| formula | space group | method | cohesive energy by diffusion Monte Carlo [eV per atom] |
|---|---|---|---|
| ordered In$_{0.25}$Al$_{0.75}$Sb | I$\bar{4}$2m | diffusion Monte Carlo on cohesion (with LDA's fixed nodes) | 3.20 |